First-principles data

| compound | space group | theory | result |
|---|---|---|---|
| Sr2SnPtO6 | Fm-3m | HSE06 | calculated band gap 1.50 eV |
| ordered Cd₀.₅Zn₀.₅O | I4₁/amd, no. 141 | r2SCAN | calculated smallest direct gap 1.730 eV |
| CdMg3Se4 | I-42m | MS-PBEl | calculated smallest direct gap 2.584 eV |
| Pd₅Pt₃ | I4̄m2, no. 119 | r2SCAN | volume 15.1 Å³ per atom |
| In5BP2As4 | P4mm | MACE-MPA-0 (machine-learned potential) | lowest optical phonon at the zone centre (negative if imaginary) -513.4 cm⁻¹ |
| Zr5Si2C3 | R-3m | PET-MAD-S 1.6 (machine-learned potential) | bulk modulus 157 GPa |
| ordered Zr₁.₅Ti₁.₅Pb | P6̄m2, no. 187 | HSE06 | calculated band gap 0.00 eV |
| Nb3VAs4Te4 | C2 | r2SCAN | net moment 0.17 μB per atom |